- Ag5Sr (space group F-43m, No. 216), at 0.5 GPa: r2SCAN+D3(BJ)+SOC (remark: doubtful) DOS within ~0.2 eV of E_F 0.480 states/eV per atom
- CoNiB2 (space group Amm2): hybrid DFT (HSE06) S-wave velocity of the polycrystalline material 4.477 km s⁻¹, Θ_D (elastic) 754.7 K
- Br2O2Sr2Zn (space group C2/m, No. 12), on the lattice of Sr2ZnO2I2: hybrid DFT (HSE06) theoretical smallest valence-to-conduction band gap at the same k-point 4.740 eV
- CaHfF6 (space group Fm-3m): DFT (r2SCAN) (remark: doubtful: two programs disagree under PBEsol) heat of formation -4.19 eV atom⁻¹
- nickel monosilicide (space group Pmmn, No. 59): DFT (PBEsol) DOS within ~0.2 eV of E_F 0.276 states/eV per atom, average Fermi velocity 5.874 10⁵ m/s
- AgLiSe6Sr2Y2 (space group Amm2, No. 38): r2SCAN0 theoretical energy gap 3.26 eV
- Cu3Ti (space group Pm-3m, No. 221), on the lattice of TiPd3: hybrid DFT (HSE06) total magnetic moment per atom 0.62 μB per atom
- lithium orthoniobate (space group I-42m, No. 121): optB86b-vdW (remark: doubtful) hole effective mass (harmonic mean over directions) 2.258 mₑ
- NiO3Zr (space group R-3, No. 148), +1.5% biaxial strain in the (10-10) plane: MACE-MPA-0 (machine-learned potential) average volume per atom 12.0 A^3/atom
- MoV (space group Cmmm, No. 65): N12-SX theoretical energy gap 0.00 eV
- GeS4Sn (space group Pc, No. 7): DD-PBE0 theoretical energy gap 3.33 eV
- CoSi2WZr (space group I-4m2, No. 119), -3% biaxial strain in the (110) plane: DFT (r2SCAN) frequency of the lowest Γ-point optical mode (negative values denote imaginary frequencies) 119.0 1/cm
- Cl2HLa (space group R3m, No. 160): r2SCAN+D3(BJ) effective mass of electrons 3.42 mₑ
- CaPd2Zr (space group P4/mmm, No. 123): hybrid DFT (HSE06) bulk modulus K 80 GPa
- SrNi (space group P63/mmc), on the lattice of BaNi: DFT (LDA) theoretical energy gap 0.00 eV
- GaInS2Se (space group Cmc2_1, No. 36), -0.75% uniaxial strain along [010]: HSE06+D3(BJ) theoretical smallest valence-to-conduction band gap at the same k-point 2.579 eV, E_strained − E_unstrained 0.174 meV atom⁻¹, uniaxial stress (+ tensile, − compressive) -0.350 GPa